Relaxed structures from a DFT study of the reaction O-H* + SiMe(OMe)3 → O-SiMe(OMe)2* + MeOH (first ligand exchange) on hydroxylated α-Al2O3(0001), with 15.3 bridging OH per nm²

They can include metastable forms, forms that only their symmetry keeps from distorting, and reference structures, such as a clean host or a free molecule. Many lattices were held, and may come from another functional. Learned potentials proposed many of the starting structures, and made any amorphous part.

A slab (49 Al, 4 C, 33 H, 87 O and 1 Si atoms), relaxed in r2SCAN+rVV10 with the first 35 atoms held:
174
Lattice="12.5758 0 0 -6.2879 10.891 0 0 0 27.5" pbc="T T F"
Al 0.001 0 6
Al 8.085 1.556 6
Al 3.594 3.112 6
Al -0.897 4.668 6
Al 7.187 6.224 6
Al 2.696 7.78 6
Al -1.796 9.335 6
O 11.002 0.59 6.137
O 1.299 1.069 6.137
O 3.871 1.453 6.137
O 6.511 2.146 6.137
O 9.383 2.625 6.137
O -0.621 3.009 6.137
O 2.019 3.702 6.137
O 4.892 4.181 6.137
O 7.464 4.565 6.137
O -2.472 5.258 6.137
O 0.401 5.737 6.137
O 2.972 6.121 6.137
O 5.612 6.814 6.137
O -4.091 7.293 6.137
O -1.519 7.677 6.137
O 1.121 8.369 6.137
O 3.994 8.848 6.137
O 6.565 9.233 6.137
O -3.37 9.925 6.137
O -0.498 10.404 6.137
O 2.074 10.789 6.137
Al 5.391 1.038 7.002
Al 0.899 2.594 7.002
Al 8.984 4.149 7.002
Al 4.492 5.705 7.002
Al 0.001 7.261 7.002
Al -4.491 8.817 7.002
Al 3.594 10.373 7.002
Al 2.695 0.519 7.278
Al 10.78 2.075 7.279
Al 6.289 3.631 7.279
Al 1.797 5.187 7.278
Al -2.694 6.743 7.28
Al 5.39 8.298 7.279
Al 0.899 9.854 7.279
O 4.276 0.066 8.279
O 6.788 0.56 8.279
O 9.599 0.932 8.278
O -0.216 1.621 8.28
O 2.296 2.113 8.273
O 5.108 2.487 8.276
O 7.868 3.178 8.281
O 10.38 3.671 8.278
O 0.614 4.043 8.276
O 3.378 4.733 8.273
O 5.891 5.228 8.275
O 8.701 5.6 8.28
O -1.116 6.29 8.28
O 1.395 6.784 8.274
O 4.21 7.156 8.275
O 6.972 7.846 8.28
O -3.093 8.339 8.278
O -0.284 8.712 8.277
O 2.479 9.402 8.28
O 4.991 9.894 8.278
O -4.774 10.266 8.279
Al 3.594 3.112 9.142
Al 7.186 6.222 9.149
Al -1.795 9.334 9.15
Al 8.088 1.555 9.15
Al -0.897 4.667 9.152
Al 2.696 7.776 9.15
Al 6.288 10.888 9.152
Al 5.389 1.039 9.606
Al 0.894 2.593 9.604
Al 8.981 4.152 9.609
Al 4.489 5.709 9.605
Al -0.002 7.262 9.605
Al -4.495 8.818 9.608
Al 3.591 10.37 9.61
O 2.205 3.586 10.449
O 2.961 6.344 10.438
O 8.359 0.125 10.46
O 11.186 0.478 10.467
O 1.11 0.962 10.462
O 3.871 1.676 10.457
O 6.69 2.036 10.473
O 9.195 2.522 10.464
O -0.623 3.232 10.462
O 4.708 4.076 10.452
O 7.463 4.79 10.464
O -2.286 5.143 10.472
O 0.209 5.629 10.458
O 5.802 6.702 10.465
O 8.301 7.189 10.465
O -1.52 7.902 10.462
O 1.302 8.259 10.462
O 3.804 8.74 10.464
O 6.563 9.455 10.466
O -3.186 9.813 10.468
O -0.686 10.3 10.464
Al 2.694 0.52 11.377
Al 10.78 2.074 11.383
Al 6.282 3.63 11.39
Al 1.798 5.186 11.367
Al -2.688 6.74 11.38
Al 5.384 8.296 11.398
Al 0.901 9.854 11.38
Al 12.554 0.018 11.722
Al 8.059 1.58 11.718
Al 3.569 3.132 11.7
Al -0.906 4.685 11.727
Al 7.169 6.244 11.713
Al 2.667 7.794 11.721
Al -1.818 9.36 11.719
O 4.212 7.329 12.532
O 6.935 0.445 12.606
H 4.828 0.607 12.647
O 9.601 1.107 12.567
O -0.419 1.542 12.628
O 2.446 2 12.596
H 0.333 2.163 12.635
O 5.096 2.684 12.589
O 7.664 3.104 12.627
O -2.031 3.554 12.617
H 8.421 3.717 12.638
O 0.638 4.211 12.559
O 3.176 4.663 12.583
O 6.048 5.116 12.615
H 3.932 5.276 12.593
O 8.711 5.77 12.567
O -1.31 6.215 12.629
O 1.545 6.661 12.591
H -0.548 6.823 12.623
O 6.769 7.764 12.634
O -2.934 8.221 12.613
H 7.517 8.387 12.65
O -0.278 8.881 12.566
O 2.264 9.322 12.622
O 5.133 9.784 12.598
H 3.029 9.924 12.645
O -4.764 10.434 12.565
O -2.218 10.884 12.629
H 7.341 0.16 13.429
H 2.882 1.7 13.398
H -1.606 3.252 13.425
H 6.473 4.783 13.412
H 1.906 6.323 13.418
H -2.5 7.92 13.416
H 5.465 9.477 13.444
H 9.758 1.393 13.467
H 5.138 3.063 13.473
H 0.896 4.427 13.461
H 8.875 6.055 13.466
H 4.332 7.272 13.482
H -0.098 9.156 13.466
H -4.604 10.718 13.466
H 6.152 6.879 14.797
H -0.01 6.189 15.029
H 3.959 1.591 15.234
O 1.798 5.246 15.188
O 4.252 6.246 15.242
O 3.951 3.632 15.364
H 2.35 2.306 15.522
C 5.632 6.354 15.604
H 6.087 5.365 15.733
C 0.829 6.153 15.728
C 3.416 2.377 15.768
Si 3.299 5.056 15.826
H 1.248 7.161 15.826
H 5.733 6.916 16.539
H 0.478 5.808 16.706
H 3.548 2.218 16.845
C 3.204 5.137 17.678
H 2.853 6.115 18.019
H 2.524 4.382 18.083
H 4.189 4.966 18.122

A slab (49 Al, 4 C, 33 H, 87 O and 1 Si atoms), relaxed in r2SCAN+rVV10 with the first 35 atoms held:
174
Lattice="12.5758 0 0 -6.2879 10.891 0 0 0 27.5" pbc="T T F"
Al 0.001 0 6
Al 8.085 1.556 6
Al 3.594 3.112 6
Al -0.897 4.668 6
Al 7.187 6.224 6
Al 2.696 7.78 6
Al -1.796 9.335 6
O 11.002 0.59 6.137
O 1.299 1.069 6.137
O 3.871 1.453 6.137
O 6.511 2.146 6.137
O 9.383 2.625 6.137
O -0.621 3.009 6.137
O 2.019 3.702 6.137
O 4.892 4.181 6.137
O 7.464 4.565 6.137
O -2.472 5.258 6.137
O 0.401 5.737 6.137
O 2.972 6.121 6.137
O 5.612 6.814 6.137
O -4.091 7.293 6.137
O -1.519 7.677 6.137
O 1.121 8.369 6.137
O 3.994 8.848 6.137
O 6.565 9.233 6.137
O -3.37 9.925 6.137
O -0.498 10.404 6.137
O 2.074 10.789 6.137
Al 5.391 1.038 7.002
Al 0.899 2.594 7.002
Al 8.984 4.149 7.002
Al 4.492 5.705 7.002
Al 0.001 7.261 7.002
Al -4.491 8.817 7.002
Al 3.594 10.373 7.002
Al 2.695 0.518 7.281
Al 10.78 2.073 7.279
Al 6.291 3.63 7.279
Al 1.798 5.187 7.277
Al -2.696 6.743 7.276
Al 5.391 8.298 7.281
Al 0.9 9.855 7.277
O 4.276 0.069 8.278
O 6.789 0.556 8.273
O 9.602 0.929 8.276
O -0.212 1.622 8.28
O 2.296 2.125 8.289
O 5.111 2.49 8.282
O 7.871 3.175 8.277
O 10.379 3.668 8.271
O 0.621 4.044 8.287
O 3.378 4.729 8.281
O 5.887 5.222 8.282
O 8.698 5.598 8.276
O -1.122 6.293 8.266
O 1.398 6.782 8.273
O 4.207 7.151 8.278
O 6.972 7.846 8.278
O -3.095 8.34 8.276
O -0.286 8.713 8.275
O 2.481 9.4 8.276
O 4.993 9.892 8.279
O -4.773 10.269 8.279
Al 8.091 1.548 9.15
Al -0.913 4.668 9.141
Al 3.605 3.113 9.151
Al 7.189 6.222 9.154
Al 2.696 7.78 9.151
Al -1.802 9.337 9.152
Al -6.284 10.89 9.154
Al 5.396 1.031 9.608
Al 0.899 2.596 9.615
Al 8.975 4.143 9.61
Al 4.499 5.706 9.608
Al -0.016 7.283 9.588
Al -4.494 8.814 9.611
Al 3.598 10.364 9.611
O 3.863 1.673 10.448
O 0.168 5.642 10.41
O 8.368 0.112 10.457
O 11.193 0.473 10.466
O 1.119 0.969 10.468
O 6.708 2.025 10.45
O 9.204 2.512 10.459
O -0.623 3.232 10.454
O 2.231 3.618 10.517
O 4.686 4.083 10.495
O 7.457 4.783 10.457
O -2.295 5.135 10.464
O 2.973 6.311 10.459
O 5.803 6.705 10.457
O 8.3 7.182 10.462
O -1.526 7.902 10.455
O 1.313 8.246 10.451
O 3.81 8.726 10.462
O 6.569 9.458 10.465
O -3.185 9.812 10.464
O -0.68 10.292 10.461
Al 1.697 5.227 11.274
Al 2.698 0.509 11.387
Al 10.784 2.067 11.386
Al 6.306 3.608 11.392
Al -2.693 6.735 11.384
Al 5.399 8.293 11.399
Al 0.913 9.838 11.383
Al 12.559 0.017 11.726
Al 8.071 1.566 11.719
Al 3.614 3.084 11.724
Al -0.922 4.673 11.722
Al 7.167 6.231 11.723
Al 2.689 7.773 11.73
Al -1.81 9.353 11.721
O 5.154 2.601 12.526
O 0.661 4.229 12.507
O 1.583 6.605 12.524
O 6.953 0.423 12.597
H 4.82 0.615 12.646
O 9.614 1.093 12.562
O -0.413 1.545 12.621
O 2.464 2.007 12.615
H 0.336 2.168 12.638
O 7.673 3.089 12.613
O -2.029 3.545 12.618
O 6.013 5.108 12.553
O 8.711 5.757 12.556
O -1.312 6.205 12.611
H -0.562 6.826 12.62
O 4.234 7.318 12.555
O 6.775 7.755 12.627
O -2.938 8.218 12.603
O -0.268 8.86 12.557
O 2.273 9.295 12.622
O 5.146 9.777 12.606
O -4.76 10.441 12.568
O -2.213 10.877 12.618
H 8.415 3.716 12.652
H 7.537 8.361 12.651
H 3.032 9.905 12.658
H 4.263 5.118 12.759
O 3.453 4.581 13.015
H 7.335 0.151 13.436
H 2.838 1.706 13.449
H 5.268 2.94 13.438
H -1.616 3.255 13.437
H 0.884 4.507 13.421
H 1.712 6.289 13.444
H -2.55 7.931 13.434
H 5.508 9.478 13.444
H 9.77 1.362 13.469
H 6.121 4.814 13.474
H 8.867 5.981 13.474
H 4.326 7.48 13.495
H -0.084 9.109 13.464
H -4.594 10.689 13.478
O 1.755 5.189 14.692
O 5.124 3.999 14.766
Si 3.42 4.566 14.785
H 5.827 6.454 15.005
H 1.813 2.729 15.35
H 3.487 2.138 15.523
H 0.05 5.947 15.522
O 3.835 6.029 15.489
C 2.825 2.997 15.666
C 1.031 5.579 15.841
C 5.108 6.539 15.828
H 5.811 2.377 15.861
C 5.757 3.473 15.912
H 6.781 3.859 15.976
H 4.982 7.601 16.067
H 1.554 6.374 16.381
H 0.875 4.733 16.523
H 2.779 3.166 16.748
H 5.53 6.046 16.711
H 5.234 3.74 16.839

A slab (49 Al, 4 C, 33 H, 87 O and 1 Si atoms), relaxed in r2SCAN+rVV10 with the first 35 atoms held:
174
Lattice="12.5758 0 0 -6.2879 10.891 0 0 0 27.5" pbc="T T F"
Al 0.001 0 6
Al 8.085 1.556 6
Al 3.594 3.112 6
Al -0.897 4.668 6
Al 7.187 6.224 6
Al 2.696 7.78 6
Al -1.796 9.335 6
O 11.002 0.59 6.137
O 1.299 1.069 6.137
O 3.871 1.453 6.137
O 6.511 2.146 6.137
O 9.383 2.625 6.137
O -0.621 3.009 6.137
O 2.019 3.702 6.137
O 4.892 4.181 6.137
O 7.464 4.565 6.137
O -2.472 5.258 6.137
O 0.401 5.737 6.137
O 2.972 6.121 6.137
O 5.612 6.814 6.137
O -4.091 7.293 6.137
O -1.519 7.677 6.137
O 1.121 8.369 6.137
O 3.994 8.848 6.137
O 6.565 9.233 6.137
O -3.37 9.925 6.137
O -0.498 10.404 6.137
O 2.074 10.789 6.137
Al 5.391 1.038 7.002
Al 0.899 2.594 7.002
Al 8.984 4.149 7.002
Al 4.492 5.705 7.002
Al 0.001 7.261 7.002
Al -4.491 8.817 7.002
Al 3.594 10.373 7.002
Al 2.697 0.521 7.281
Al 10.779 2.076 7.281
Al 6.288 3.629 7.28
Al 1.797 5.183 7.279
Al -2.693 6.741 7.277
Al 5.391 8.3 7.276
Al 0.898 9.856 7.278
O 4.278 0.066 8.278
O 6.79 0.556 8.275
O 9.599 0.929 8.28
O -0.217 1.623 8.278
O 2.293 2.122 8.289
O 5.107 2.489 8.279
O 7.867 3.179 8.28
O 10.377 3.671 8.275
O 0.617 4.041 8.284
O 3.374 4.731 8.281
O 5.884 5.228 8.28
O 8.696 5.601 8.274
O -1.117 6.29 8.274
O 1.399 6.776 8.274
O 4.203 7.153 8.277
O 6.971 7.847 8.278
O -3.09 8.34 8.277
O -0.28 8.709 8.274
O 2.487 9.399 8.281
O 4.992 9.89 8.285
O -4.769 10.27 8.274
Al 0.008 0.01 9.148
Al 7.187 6.224 9.144
Al 2.69 7.771 9.135
Al 8.084 1.552 9.154
Al 3.598 3.107 9.169
Al -0.903 4.665 9.15
Al -1.786 9.336 9.151
Al 5.385 1.039 9.613
Al 0.896 2.604 9.621
Al 8.971 4.148 9.609
Al 4.481 5.696 9.597
Al -0.007 7.255 9.603
Al -4.472 8.821 9.596
Al 3.592 10.369 9.61
O 0.193 5.622 10.442
O 1.315 8.26 10.435
O 6.587 9.476 10.44
O 8.368 0.114 10.464
O 11.186 0.469 10.473
O 1.108 0.969 10.466
O 3.859 1.675 10.453
O 6.697 2.03 10.458
O 9.191 2.518 10.462
O -0.637 3.225 10.457
O 2.206 3.605 10.516
O 4.674 4.081 10.468
O 7.447 4.796 10.455
O -2.301 5.145 10.462
O 2.972 6.311 10.481
O 5.78 6.724 10.456
O 8.299 7.188 10.456
O -1.517 7.903 10.458
O 3.82 8.711 10.482
O -3.178 9.813 10.463
O -0.676 10.297 10.463
Al 5.451 8.343 11.316
Al 2.7 0.514 11.386
Al 10.769 2.072 11.39
Al 6.264 3.628 11.389
Al 1.743 5.171 11.415
Al -2.689 6.745 11.383
Al 0.914 9.848 11.386
Al 12.553 0.033 11.728
Al 8.053 1.589 11.726
Al -0.94 4.68 11.718
Al 7.187 6.236 11.71
Al 2.646 7.759 11.681
Al -1.806 9.359 11.721
Al 3.57 3.134 11.763
H 4.624 6.268 12.438
O 5.123 2.632 12.535
O 5.96 5.18 12.506
O 1.534 6.653 12.522
O 6.965 0.42 12.61
O 9.594 1.101 12.57
O -0.437 1.539 12.635
O 2.434 1.964 12.596
O 7.636 3.118 12.61
O 10.513 3.55 12.607
O 0.581 4.213 12.566
O 8.71 5.767 12.559
O -1.326 6.214 12.614
H -0.563 6.82 12.615
O 4.228 7.18 12.628
O 6.76 7.768 12.589
O -2.938 8.226 12.601
H 7.512 8.387 12.639
O -0.261 8.873 12.56
O 2.311 9.266 12.619
O 5.131 9.736 12.572
H 3.061 9.887 12.638
O -4.778 10.416 12.562
O -2.217 10.873 12.624
H 4.799 0.63 12.658
H 0.308 2.17 12.664
H 8.38 3.743 12.654
O 3.187 4.548 12.887
H 7.367 0.156 13.441
H 5.212 3.024 13.429
H -1.647 3.28 13.431
H 5.89 4.887 13.44
H -2.544 7.929 13.426
H 5.493 9.415 13.404
H 9.76 1.387 13.469
H 2.785 1.704 13.452
H 0.755 4.534 13.475
H 8.863 5.985 13.478
H 1.584 6.377 13.47
H -0.097 9.141 13.465
H -4.596 10.674 13.467
H 4.045 7.082 13.622
Si 3.289 4.674 14.543
O 5.023 4.135 14.66
O 1.625 5.362 14.69
O 3.811 6.281 14.995
H 5.897 6.473 15.104
H 1.716 2.916 15.313
H 3.387 2.323 15.51
H 5.824 2.491 15.638
C 2.733 3.196 15.603
H 0.103 6.269 15.707
C 4.993 6.629 15.704
C 5.665 3.569 15.781
H 6.648 4.037 15.916
C 1.105 5.869 15.896
H 4.921 7.692 15.955
H 1.737 6.674 16.292
H 5.086 6.064 16.635
H 2.695 3.436 16.671
H 5.093 3.704 16.706
H 1.019 5.085 16.661

A slab (49 Al, 4 C, 33 H, 87 O and 1 Si atoms), relaxed in r2SCAN+rVV10 with the first 35 atoms held:
174
Lattice="12.5758 0 0 -6.2879 10.891 0 0 0 27.5" pbc="T T F"
Al 0.001 0 6
Al 8.085 1.556 6
Al 3.594 3.112 6
Al -0.897 4.668 6
Al 7.187 6.224 6
Al 2.696 7.78 6
Al -1.796 9.335 6
O 11.002 0.59 6.137
O 1.299 1.069 6.137
O 3.871 1.453 6.137
O 6.511 2.146 6.137
O 9.383 2.625 6.137
O -0.621 3.009 6.137
O 2.019 3.702 6.137
O 4.892 4.181 6.137
O 7.464 4.565 6.137
O -2.472 5.258 6.137
O 0.401 5.737 6.137
O 2.972 6.121 6.137
O 5.612 6.814 6.137
O -4.091 7.293 6.137
O -1.519 7.677 6.137
O 1.121 8.369 6.137
O 3.994 8.848 6.137
O 6.565 9.233 6.137
O -3.37 9.925 6.137
O -0.498 10.404 6.137
O 2.074 10.789 6.137
Al 5.391 1.038 7.002
Al 0.899 2.594 7.002
Al 8.984 4.149 7.002
Al 4.492 5.705 7.002
Al 0.001 7.261 7.002
Al -4.491 8.817 7.002
Al 3.594 10.373 7.002
Al 2.695 0.518 7.28
Al 10.78 2.074 7.28
Al 6.29 3.63 7.278
Al 1.798 5.187 7.28
Al -2.695 6.743 7.277
Al 5.389 8.3 7.279
Al 0.9 9.855 7.278
O 4.277 0.068 8.279
O 6.788 0.559 8.277
O 9.599 0.932 8.275
O -0.213 1.625 8.278
O 2.296 2.122 8.289
O 5.11 2.489 8.279
O 7.869 3.177 8.279
O 10.381 3.67 8.276
O 0.62 4.043 8.285
O 3.375 4.728 8.284
O 5.884 5.221 8.279
O 8.697 5.598 8.274
O -1.115 6.29 8.275
O 1.4 6.778 8.277
O 4.202 7.149 8.277
O 6.972 7.847 8.272
O -3.092 8.339 8.273
O -0.282 8.711 8.274
O 2.48 9.402 8.275
O 4.991 9.894 8.275
O -4.773 10.269 8.276
Al -0.9 4.667 9.144
Al 7.182 6.224 9.143
Al 2.694 7.781 9.149
Al -1.793 9.333 9.146
Al 0 0.001 9.152
Al 8.089 1.553 9.152
Al 3.603 3.11 9.153
Al 5.395 1.036 9.608
Al 0.896 2.596 9.616
Al 8.974 4.148 9.606
Al 4.488 5.704 9.611
Al 0.001 7.263 9.603
Al -4.495 8.818 9.602
Al 3.594 10.369 9.609
O 5.799 6.714 10.445
O 8.308 7.185 10.447
O 1.315 8.253 10.446
O 6.564 9.46 10.45
O 8.362 0.122 10.456
O 11.188 0.483 10.455
O 1.109 0.962 10.459
O 3.869 1.677 10.455
O 6.694 2.036 10.466
O 9.194 2.52 10.463
O -0.622 3.233 10.469
O 2.196 3.603 10.524
O 4.681 4.071 10.481
O 7.456 4.791 10.456
O -2.294 5.144 10.457
O 0.199 5.627 10.454
O 2.971 6.308 10.483
O -1.516 7.901 10.456
O 3.806 8.727 10.453
O -3.18 9.808 10.457
O -0.679 10.297 10.462
Al 2.691 0.502 11.364
Al 10.776 2.065 11.386
Al 6.287 3.64 11.392
Al 1.753 5.195 11.396
Al -2.691 6.745 11.376
Al 5.4 8.308 11.395
Al 0.917 9.842 11.377
Al 12.547 0.008 11.728
Al 8.06 1.581 11.722
Al 3.579 3.111 11.724
Al -0.947 4.68 11.706
Al 7.187 6.25 11.701
Al 2.698 7.779 11.716
Al -1.807 9.353 11.715
O 6.003 5.158 12.519
O -4.764 10.416 12.544
O 6.95 0.43 12.609
H 4.832 0.592 12.636
O 9.601 1.101 12.561
O -0.425 1.535 12.63
O 2.446 1.958 12.577
O 5.122 2.646 12.57
O 7.641 3.1 12.625
O 10.52 3.548 12.605
O 0.578 4.256 12.626
O 8.717 5.763 12.55
O -1.319 6.213 12.613
H 4.492 6.4 12.571
O 1.547 6.662 12.551
H -0.565 6.831 12.609
O 4.238 7.34 12.611
O 6.786 7.766 12.59
O -2.932 8.222 12.603
H 7.518 8.405 12.629
O -0.266 8.873 12.559
O 2.287 9.302 12.608
O 5.113 9.778 12.554
H 3.051 9.907 12.635
O -2.214 10.872 12.621
H 0.334 2.143 12.655
H 8.378 3.733 12.675
O 3.172 4.547 12.824
H 7.37 0.137 13.423
H 2.84 1.602 13.377
H -1.643 3.259 13.425
H -2.525 7.922 13.421
H 9.784 1.32 13.475
H 5.391 2.871 13.463
H 0.585 4.729 13.464
H 5.968 5.008 13.47
H 8.862 6.015 13.462
H 1.775 6.52 13.484
H -0.095 9.148 13.46
H 5.236 9.525 13.483
H -4.605 10.608 13.468
H 4.594 7.903 14.213
Si 3.216 4.502 14.43
H 1.58 2.726 14.94
O 4.785 4.714 14.929
O 2.285 5.768 14.942
H 6.634 7.432 14.981
O 4.823 8.459 14.999
H 3.221 2.135 15.265
C 2.563 3.008 15.326
C 5.916 7.873 15.683
C 5.316 4.259 16.166
H 6.379 4.508 16.183
C 2.4 6.426 16.2
H 3.299 7.049 16.221
H 5.21 3.173 16.274
H 1.526 7.07 16.321
H 6.419 8.658 16.258
H 2.454 3.245 16.39
H 5.581 7.096 16.387
H 4.828 4.744 17.019
H 2.416 5.702 17.024

A slab (49 Al, 4 C, 33 H, 87 O and 1 Si atoms), relaxed in r2SCAN+rVV10 with the first 35 atoms held:
174
Lattice="12.5758 0 0 -6.2879 10.891 0 0 0 27.5" pbc="T T F"
Al 0.001 0 6
Al 8.085 1.556 6
Al 3.594 3.112 6
Al -0.897 4.668 6
Al 7.187 6.224 6
Al 2.696 7.78 6
Al -1.796 9.335 6
O 11.002 0.59 6.137
O 1.299 1.069 6.137
O 3.871 1.453 6.137
O 6.511 2.146 6.137
O 9.383 2.625 6.137
O -0.621 3.009 6.137
O 2.019 3.702 6.137
O 4.892 4.181 6.137
O 7.464 4.565 6.137
O -2.472 5.258 6.137
O 0.401 5.737 6.137
O 2.972 6.121 6.137
O 5.612 6.814 6.137
O -4.091 7.293 6.137
O -1.519 7.677 6.137
O 1.121 8.369 6.137
O 3.994 8.848 6.137
O 6.565 9.233 6.137
O -3.37 9.925 6.137
O -0.498 10.404 6.137
O 2.074 10.789 6.137
Al 5.391 1.038 7.002
Al 0.899 2.594 7.002
Al 8.984 4.149 7.002
Al 4.492 5.705 7.002
Al 0.001 7.261 7.002
Al -4.491 8.817 7.002
Al 3.594 10.373 7.002
Al 2.695 0.518 7.278
Al 10.78 2.075 7.28
Al 6.288 3.63 7.278
Al 1.797 5.187 7.278
Al -2.693 6.742 7.28
Al 5.389 8.3 7.28
Al 0.9 9.854 7.28
O 4.278 0.063 8.28
O 6.788 0.56 8.278
O 9.598 0.935 8.278
O -0.215 1.621 8.278
O 2.296 2.11 8.269
O 5.106 2.486 8.277
O 7.866 3.181 8.284
O 10.378 3.672 8.278
O 0.613 4.043 8.273
O 3.38 4.735 8.271
O 5.89 5.227 8.278
O 8.698 5.599 8.281
O -1.114 6.289 8.279
O 1.401 6.782 8.278
O 4.209 7.155 8.279
O 6.971 7.847 8.28
O -3.092 8.338 8.277
O -0.28 8.71 8.278
O 2.479 9.404 8.28
O 4.992 9.896 8.277
O -4.772 10.265 8.278
Al 3.59 3.111 9.134
Al 7.185 6.227 9.146
Al 8.086 1.555 9.153
Al -0.896 4.665 9.151
Al 2.698 7.782 9.16
Al -1.791 9.33 9.15
Al -6.285 10.89 9.154
Al 5.387 1.032 9.607
Al 0.893 2.588 9.605
Al 8.978 4.154 9.61
Al 4.49 5.707 9.602
Al 0.006 7.259 9.608
Al -4.49 8.822 9.607
Al 3.591 10.376 9.61
O 2.208 3.588 10.43
O 8.362 0.129 10.462
O 11.186 0.484 10.464
O 1.112 0.957 10.461
O 3.865 1.662 10.458
O 6.688 2.034 10.469
O 9.188 2.528 10.468
O -0.626 3.232 10.456
O 4.7 4.072 10.455
O 7.453 4.796 10.472
O -2.288 5.144 10.472
O 0.212 5.628 10.459
O 2.978 6.332 10.463
O 5.795 6.709 10.47
O 8.306 7.187 10.458
O -1.513 7.897 10.462
O 1.314 8.246 10.468
O 3.803 8.744 10.459
O 6.568 9.462 10.459
O -3.18 9.806 10.47
O -0.677 10.295 10.465
Al 2.694 0.498 11.404
Al 10.776 2.077 11.382
Al 6.273 3.631 11.374
Al 1.801 5.174 11.37
Al -2.685 6.739 11.382
Al 5.389 8.329 11.388
Al 0.918 9.844 11.381
Al 12.557 0.029 11.727
Al 8.053 1.59 11.725
Al 3.553 3.085 11.684
Al -0.906 4.686 11.724
Al 7.18 6.263 11.703
Al 2.699 7.773 11.741
Al -1.803 9.351 11.717
O 0.637 4.201 12.542
O 6.949 0.438 12.617
H 4.817 0.604 12.648
O 9.595 1.126 12.573
O -0.419 1.556 12.622
O 2.41 1.984 12.552
H 0.334 2.175 12.608
O 5.101 2.674 12.561
O 7.632 3.126 12.622
O -2.034 3.561 12.616
H 8.385 3.744 12.648
O 3.143 4.577 12.62
O 5.975 5.175 12.601
O 8.699 5.766 12.571
O -1.31 6.21 12.631
O 1.572 6.639 12.602
H -0.553 6.824 12.633
O 4.248 7.435 12.625
O 6.781 7.777 12.613
O -2.926 8.214 12.61
H 7.524 8.406 12.644
O -0.263 8.87 12.566
O 2.282 9.313 12.615
O 5.122 9.808 12.577
H 3.056 9.905 12.644
O -4.77 10.421 12.572
O -2.212 10.865 12.632
H 3.978 5.051 12.708
H 4.665 6.58 12.783
H 7.39 0.134 13.417
H -1.603 3.251 13.418
H 0.932 4.398 13.436
H -2.506 7.919 13.422
H 5.377 9.438 13.426
H 9.77 1.4 13.474
H 2.61 1.943 13.494
H 5.211 2.958 13.47
H 6.3 4.878 13.458
H 8.85 6.065 13.468
H 1.883 6.339 13.464
H -0.091 9.154 13.464
H -4.601 10.708 13.471
H 4.179 0.954 14.992
H 5.577 6.606 15.014
H -0.244 5.546 15.112
O 1.71 4.952 15.167
O 3.096 2.672 15.281
O 4.398 4.949 15.298
H 3.888 6.977 15.355
C 4.715 6.307 15.614
C 4.12 1.77 15.718
H 5.095 2.268 15.766
Si 3.032 4.221 15.81
C 0.422 5.002 15.787
H 0.022 3.993 15.939
H 3.875 1.366 16.706
H 0.468 5.519 16.75
H 4.958 6.409 16.679
C 2.922 4.274 17.662
H 2.058 3.716 18.033
H 2.837 5.302 18.028
H 3.818 3.839 18.115
